Simulation summary

Within vdW-DF2, a (100)-oriented CoP surface (#62) (7.5 Å thick film) is found to have a surface energy per unit area of 1.61 J/m².
Within LDA, a free-standing 2D crystal of ordered FeS0.5Se0.5 (#99) (layer count 1) is found to have a DOS within ~0.2 eV of E_F of 0.636 states/eV per atom.
Within PBEsol, a (110) film of InAs (about 9 Å thick, with Sb for the outermost As) is found to have an electron affinity χ of 3.86 eV.
a (11-20)-oriented SSe2Te2Zn5 surface (#160) (8.1 Å thick film) was studied in PBEsol, where its surface energy per unit area equals 0.30 J/m².